Computed values

crystal, space group, method, net moment [μB per atom]
BaMg2Pb2, P4/nmm, PBE, 0.0